{"formula": "Pb2GaAu2", "sg": "Cmc2_1, orthorhombic", "case": "uniaxial strain ε = -2.25% along [100]", "xc": "HSE", "electronic DOS in a window of about ±0.2 eV centered on the Fermi energy [states/eV per atom]": 0.247}
{"formula": "Cu2NiBa", "sg": "R3m, rhombohedral", "case": "(0001) biaxial strain, ε = +2%", "xc": "HSE", "electronic DOS in a window of about ±0.2 eV centered on the Fermi energy [states/eV per atom]": 0.376, "average v_F [10⁵ m/s]": 7.139}
{"formula": "Hf3MgC", "sg": "Pm-3m, cubic", "xc": "HSE", "electronic DOS in a window of about ±0.2 eV centered on the Fermi energy [states/eV per atom]": 0.332}
{"formula": "InCo2FeN", "sg": "P4/mmm, tetragonal", "xc": "r²SCAN", "electronic DOS in a window of about ±0.2 eV centered on the Fermi energy [states/eV per atom]": 0.306, "spin polarization near the Fermi level [%]": -46.74, "maximum atom-resolved spin moment [μ_B]": 2.279}
{"formula": "CuIrNb2Ti2", "sg": "P4/mmm, tetragonal", "xc": "r²SCAN-L", "electronic DOS in a window of about ±0.2 eV centered on the Fermi energy [states/eV per atom]": 0.938}
{"formula": "AlPtZr", "sg": "P-62m, hexagonal", "case": "-3% strain along [1-100], no Poisson relaxation", "xc": "HSE12s+SOC", "remark": "doubtful: the average over energy may be far from the value at the Fermi level itself, and can even change the other way", "electronic DOS in a window of about ±0.2 eV centered on the Fermi energy [states/eV per atom]": 0.517}
{"formula": "PtNbTa", "sg": "P4/nmm, tetragonal", "xc": "r²SCAN", "electronic DOS in a window of about ±0.2 eV centered on the Fermi energy [states/eV per atom]": 0.737}
{"formula": "La2PdHgSb2O2", "sg": "P-4m2", "xc": "BLYP", "electronic DOS in a window of about ±0.2 eV centered on the Fermi energy [states/eV per atom]": 0.337}
{"formula": "VMo3WC5", "sg": "Amm2, orthorhombic", "xc": "GGA-PBEsol", "electronic DOS in a window of about ±0.2 eV centered on the Fermi energy [states/eV per atom]": 0.387}
{"formula": "Pt6CrV", "sg": "P4/mmm, tetragonal", "case": "(001) in-plane biaxial strain of +1.5%, no out-of-plane cell relaxation", "xc": "GGA-PBEsol", "electronic DOS in a window of about ±0.2 eV centered on the Fermi energy [states/eV per atom]": 0.994, "spin polarization near the Fermi level [%]": 54.59, "maximum atom-resolved spin moment [μ_B]": 3.068, "elastic strain energy [meV per atom]": 11.55, "average in-plane stress (tensile positive) [GPa]": 8.134}
{"formula": "In3Cs3As2", "sg": "R-3m, rhombohedral", "case": "lattice fixed to that of Cs3In3P2", "xc": "GGA-PBEsol", "remark": "doubtful: the average over energy may be far from the value at the Fermi level itself, and can even change the other way", "electronic DOS in a window of about ±0.2 eV centered on the Fermi energy [states/eV per atom]": 1.055}
{"formula": "PbVO2", "sg": "R-3m, rhombohedral", "xc": "GGA-PBEsol", "electronic DOS in a window of about ±0.2 eV centered on the Fermi energy [states/eV per atom]": 0.992, "average v_F [10⁵ m/s]": 2.117, "spin polarization near the Fermi level [%]": 90.34, "maximum atom-resolved spin moment [μ_B]": 1.477}
{"formula": "A15 AuTa3", "sg": "Pm-3n, cubic", "case": "(111) biaxial strain, ε = -2%", "xc": "r²SCAN", "electronic DOS in a window of about ±0.2 eV centered on the Fermi energy [states/eV per atom]": 1.303, "elastic strain energy [meV per atom]": 9.067, "average in-plane stress (tensile positive) [GPa]": -4.502}
{"formula": "CoRuMoW", "sg": "Pmm2, orthorhombic", "xc": "LAK", "electronic DOS in a window of about ±0.2 eV centered on the Fermi energy [states/eV per atom]": 1.006, "average v_F [10⁵ m/s]": 3.572}
{"formula": "Co2Ag2In3Sb3", "sg": "P3m1, trigonal", "case": "-3.6% strain along [1-100], no Poisson relaxation", "xc": "r²SCAN+SOC", "electronic DOS in a window of about ±0.2 eV centered on the Fermi energy [states/eV per atom]": 0.479, "elastic strain energy [meV per atom]": 10.06, "uniaxial stress (tension positive) [GPa]": -4.449}
{"formula": "MnP-type PdSi", "xc": "GGA-PBEsol", "electronic DOS in a window of about ±0.2 eV centered on the Fermi energy [states/eV per atom]": 0.238}
{"formula": "NbV2Se4Te2", "sg": "P3m1", "case": "spins ferromagnetic", "xc": "LDA", "electronic DOS in a window of about ±0.2 eV centered on the Fermi energy [states/eV per atom]": 0.956, "spin polarization near the Fermi level [%]": -17.09, "maximum atom-resolved spin moment [μ_B]": 0.740}
{"formula": "HgSn2S3", "sg": "I4/mmm, tetragonal", "xc": "SCAN+rVV10", "electronic DOS in a window of about ±0.2 eV centered on the Fermi energy [states/eV per atom]": 0.276}
{"formula": "ReCr8", "sg": "I4/mmm", "xc": "r²SCAN", "electronic DOS in a window of about ±0.2 eV centered on the Fermi energy [states/eV per atom]": 0.728}
{"formula": "TiSn2Te2Se4", "sg": "C2/m, monoclinic", "case": "(001) biaxial strain, ε = -1%", "xc": "r²SCAN+rVV10", "electronic DOS in a window of about ±0.2 eV centered on the Fermi energy [states/eV per atom]": 0.377, "elastic strain energy [meV per atom]": 1.533, "average in-plane stress (tensile positive) [GPa]": -0.909}
{"formula": "AlCo2Ta2", "sg": "P4/mbm, tetragonal", "case": "(001) biaxial strain, ε = +3%", "xc": "LDA", "remark": "doubtful: the k-mesh, or the interpolation on it, may be too coarse", "electronic DOS in a window of about ±0.2 eV centered on the Fermi energy [states/eV per atom]": 0.681}
{"formula": "PdNiPt5Si2", "sg": "I-4m2, tetragonal", "case": "(001) biaxial strain, ε = -0.5%", "xc": "rMS-RPBEl", "electronic DOS in a window of about ±0.2 eV centered on the Fermi energy [states/eV per atom]": 0.663}
{"formula": "purple gold (Al2Au)", "case": "uniaxial strain ε = -2% along [110]", "xc": "GGA-PBEsol", "electronic DOS in a window of about ±0.2 eV centered on the Fermi energy [states/eV per atom]": 0.303, "average v_F [10⁵ m/s]": 10.73, "elastic strain energy [meV per atom]": 2.090, "uniaxial stress (tension positive) [GPa]": -1.949}
{"formula": "Ga2PtSrGe", "sg": "I4mm, tetragonal", "case": "under an applied pressure of 10 GPa", "xc": "MS0", "electronic DOS in a window of about ±0.2 eV centered on the Fermi energy [states/eV per atom]": 0.344}
{"formula": "InAg7", "sg": "Fmmm, orthorhombic", "case": "lattice fixed to that of Ag7Al", "xc": "OFR2", "electronic DOS in a window of about ±0.2 eV centered on the Fermi energy [states/eV per atom]": 0.273}
{"formula": "VCu", "sg": "P4/mmm", "xc": "LDA", "electronic DOS in a window of about ±0.2 eV centered on the Fermi energy [states/eV per atom]": 1.150, "average v_F [10⁵ m/s]": 3.954}
{"formula": "ZnCo2Hf2", "sg": "P4/mbm, tetragonal", "xc": "GGA-PBEsol", "electronic DOS in a window of about ±0.2 eV centered on the Fermi energy [states/eV per atom]": 0.982}
{"formula": "FeCoYGe2", "sg": "I-4m2, tetragonal", "xc": "OFR2", "electronic DOS in a window of about ±0.2 eV centered on the Fermi energy [states/eV per atom]": 0.515}
{"formula": "ZrSe", "sg": "P-62m, hexagonal", "xc": "r²SCAN", "electronic DOS in a window of about ±0.2 eV centered on the Fermi energy [states/eV per atom]": 0.312, "VRH shear modulus G [GPa]": 42.32, "VRH-averaged elastic modulus E [GPa]": 111.8, "c11 [GPa]": 142.6, "c12 [GPa]": 93.65, "c13 [GPa]": 67.92}
{"formula": "VPbNO2", "sg": "P4/mmm, tetragonal", "xc": "GGA-PBEsol", "electronic DOS in a window of about ±0.2 eV centered on the Fermi energy [states/eV per atom]": 0.306}
{"formula": "Ta2AlC MAX phase", "sg": "P63/mmc", "case": "at 15 GPa", "xc": "GGA-PBEsol", "electronic DOS in a window of about ±0.2 eV centered on the Fermi energy [states/eV per atom]": 0.307}
{"formula": "cubic perovskite FeBaO3", "case": "uniaxial strain ε = +2.4% along [111]", "xc": "GGA-PBEsol", "electronic DOS in a window of about ±0.2 eV centered on the Fermi energy [states/eV per atom]": 0.232, "spin polarization near the Fermi level [%]": -19.23, "maximum atom-resolved spin moment [μ_B]": 2.854, "elastic strain energy [meV per atom]": 5.707, "uniaxial stress (tension positive) [GPa]": 6.563}